With DFT-PBE, we obtain for orthorhombic Ta<sub>5</sub>PtB<sub>3</sub> (#63) a density ρ of 15.58 g cm⁻³, an E<sub>compound</sub> − E<sub>competing</sub> phases of 33 meV atom⁻¹, a cohesive energy of 7.90 eV atom⁻¹ and a DOS at E<sub>F</sub> of 0.32 per eV per atom.

Experiment gives SrAg2Si2 (I4/mmm) a density of 5.94 g/cm³ (ThCr2Si2 type, X-ray density, X-ray diffraction). Calculations on tetragonal SrAg<sub>2</sub>Si<sub>2</sub> (#139) with DFT-r2SCAN yield a density ρ of 5.91 g cm⁻³, an E<sub>compound</sub> − E<sub>competing</sub> phases of 8 meV atom⁻¹ and a DOS at E<sub>F</sub> of 0.28 per eV per atom.

With r2SCAN+U, we obtain for double perovskite Ba<sub>2</sub>MnMoO<sub>6</sub> (#225) a density ρ of 6.28 g cm⁻³ and an E<sub>compound</sub> − E<sub>competing</sub> phases of -41 meV atom⁻¹.

With DFT-r2SCAN, we obtain for cubic Ti<sub>2</sub>CoNi (#225) (nonmagnetic calculation) a density ρ of 6.77 g cm⁻³, a cohesive energy of 4.98 eV atom⁻¹ and a DOS at E<sub>F</sub> of 1.179 per eV per atom.

Calculations on monoclinic Sc<sub>2</sub>GeF<sub>8</sub> (#9) with r2SCAN+rVV10 yield a density ρ of 3.02 g cm⁻³, an E<sub>compound</sub> − E<sub>competing</sub> phases of 33 meV atom⁻¹ and a cohesive energy of 5.47 eV atom⁻¹.

As measured, PtO2 (P-3m1) has a density of 10.2 g/cm³. With r2SCAN+rVV10, we obtain for α-platinum(IV) oxide (#164) a density ρ of 11.10 g cm⁻³, an E<sub>compound</sub> − E<sub>competing</sub> phases of 69 meV atom⁻¹ and a cohesive energy of 4.54 eV atom⁻¹.

Experiment gives Y(OH)3 (P63/m) a density of 3.9 g/cm³. With r2SCAN+rVV10, we obtain for rhombohedral yttrium(III) hydroxide (#161) a density ρ of 3.16 g cm⁻³ and a cohesive energy of 4.91 eV atom⁻¹.

Calculations on orthorhombic TlAl<sub>2</sub>F<sub>7</sub> (#51) with r2SCAN+rVV10 yield a density ρ of 4.73 g cm⁻³, an E<sub>compound</sub> − E<sub>competing</sub> phases of 27 meV atom⁻¹ and a cohesive energy of 5.12 eV atom⁻¹.

Calculations on tetragonal lithium aluminum sulfate (#81) with DFT-r2SCAN yield a density ρ of 2.14 g cm⁻³, an E<sub>compound</sub> − E<sub>competing</sub> phases of 57 meV atom⁻¹ and a cohesive energy of 4.78 eV atom⁻¹.

Calculations on rhombohedral Zr<sub>2</sub>Cd<sub>4</sub>O (#166) with DFT-r2SCAN yield a density ρ of 8.16 g cm⁻³, a cohesive energy of 3.43 eV atom⁻¹ and a DOS at E<sub>F</sub> of 0.499 per eV per atom.

With DFT-r2SCAN, we obtain for rhombohedral LiMg<sub>2</sub>PS (#160) a density ρ of 1.94 g cm⁻³.

Calculations on cubic HgMnZrF<sub>6</sub> (#216) with r2SCAN+U yield a density ρ of 5.09 g cm⁻³ and an E<sub>compound</sub> − E<sub>competing</sub> phases of 139 meV atom⁻¹.